Calculated properties

titanium [P6_3/mmc], cleavage along the (10-11) plane, cut across the 1.86 Å interlayer gap by PBEsol on rescaled r2SCAN geometries (remark: not checked against measurements; may be of another magnetic state; in r2SCAN the structure is unstable, or nearly so, even before it's strained) -> work of cleavage into two relaxed (1×1) surfaces 4.26 J m⁻², unrelaxed cleavage energy (total for both faces) 4.34 J m⁻², σ_max of the rigid traction–separation curve (estimated at the r²SCAN peak position) 18.9 GPa
copper dialuminide [I4/mcm], cleavage along the (001) plane, C16 type, Cu and Al terminations, interplanar spacing at the cut 1.20 Å by RPBE on rescaled r2SCAN geometries (remark: not checked against measurements) -> work of cleavage into two relaxed (1×1) surfaces 2.28 J m⁻², unrelaxed cleavage energy (total for both faces) 2.54 J m⁻², σ_max of the rigid traction–separation curve (estimated at the r²SCAN peak position) 15.0 GPa
Cu [Fm-3m], cleavage through a sheet of Ru on Cu sites in the (100) plane, 3.92 Ru per nm² or 1 per 4 primitive cells of the plane, neutral cell, cut between atomic planes 1.79 Å apart by PBEsol on rescaled r2SCAN geometries (remark: not checked against measurements; may be of another magnetic state) -> Griffith work of fracture after relaxation (both fracture surfaces together) 4.08 J m⁻²
silica [P3_121], cleavage along the (11-20) plane, α-quartz, corrugated cleavage surfaces interlocking by 1.41 Å, both O-terminated by HSE06 on r2SCAN geometries (remark: not checked against measurements; may depend on the slab's thickness; the slab may have begun to change phase, so it may depend on the thickness; the clean faces are a reconstruction, which may need heat to form) -> work of cleavage into two relaxed (1×1) surfaces 2.94 J m⁻²
lead selenide [Fm-3m], cleavage along the (110) plane, cleaved between atomic layers 2.18 Å apart, each surface terminated by both Pb and Se by PBEsol on rescaled r2SCAN geometries (remark: not checked against measurements) -> work of cleavage into two relaxed (1×1) surfaces 0.882 J m⁻², unrelaxed cleavage energy (total for both faces) 1.143 J m⁻², σ_max of the rigid traction–separation curve (estimated at the r²SCAN peak position) 7.23 GPa
niobium trialuminide [I4/mmm], cleavage along the (101) plane, D0₂₂, stepped cut, in-plane cell 5.07 Å × 7.42 Å at 73° by RPBE on rescaled r2SCAN geometries (remark: not checked against measurements; may be of another magnetic state) -> work of cleavage into two relaxed surfaces with the energetically most favourable structure found at the r2SCAN level 3.62 J m⁻²
CeO2 [Fm-3m], cleavage on the (110) plane, fluorite-type structure, with a stepped cut in a cell of 3.85 × 10.88 Å by PBEsol on rescaled r2SCAN geometries (remark: not checked against measurements; may depend on the slab's thickness) -> work of cleavage into two relaxed surfaces with the energetically most favourable structure found at the r2SCAN level 2.08 J m⁻²
cobalt [P6_3/mmc], (0001) cleavage with Ca replacing Co atoms at the fracture plane, 1 Ca per 4 primitive in-plane unit cells (planar density 4.78 × 10¹⁴ cm⁻²), electrically neutral cell, fracture plane between layers initially 1.98 Å apart by r2SCAN on rescaled PBEsol geometries (remark: not checked against measurements) -> Griffith work of fracture after relaxation (both fracture surfaces together) 1.245 J m⁻²
iridium monosilicide [Pnma], cleavage along the (100) plane, MnP-type (b shortest, c longest axis), stepped cut, in-plane cell 6.50 Å × 7.06 Å at 63° by RPBE on rescaled r2SCAN geometries (remark: not checked against measurements) -> work of cleavage into two relaxed surfaces with the energetically most favourable structure found at the r2SCAN level 4.37 J m⁻²
titanium aluminide [P4/mmm], cleavage along the (101) plane, L1₀-ordered, cleavage between atomic layers 1.42 Å apart, exposing titanium and aluminum on each side by PBEsol on rescaled r2SCAN geometries (remark: not checked against measurements; may be of another magnetic state) -> work of cleavage into two relaxed (1×1) surfaces 4.53 J m⁻², unrelaxed cleavage energy (total for both faces) 4.60 J m⁻², σ_max of the rigid traction–separation curve (estimated at the r²SCAN peak position) 25.9 GPa
dititanium nitride [P4_2/mnm], cleavage along the (001) plane, anti-rutile-type structure, cut between atomic planes 1.51 Å apart, with Ti and N outermost on both sides by RPBE on rescaled r2SCAN geometries (remark: not checked against measurements) -> work of cleavage into two relaxed (1×1) surfaces 4.90 J m⁻², unrelaxed cleavage energy (total for both faces) 5.43 J m⁻², σ_max of the rigid traction–separation curve (estimated at the r²SCAN peak position) 40.6 GPa
tantalum nitride [P-6m2], cleavage along the (10-10) plane, WC-type, cleaved between atomic layers 1.70 Å apart to give N- and Ta-terminated surfaces by DFT-r2SCAN (remark: not checked against measurements; the clean faces are a reconstruction, which may need heat to form) -> work of cleavage into two relaxed (1×1) surfaces 4.19 J m⁻²
rhodium [Fm-3m], (111) cleavage with Zr replacing Rh atoms at the fracture plane, 1 Zr per 4 primitive in-plane unit cells (planar density 4.0 × 10¹⁴ cm⁻²), electrically neutral cell, fracture plane between layers initially 2.19 Å apart by r2SCAN+rVV10 on r2SCAN geometries (remark: not checked against measurements; r2SCAN probably overstates the clean faces' magnetism) -> Griffith work of fracture after relaxation (both fracture surfaces together) 5.20 J m⁻²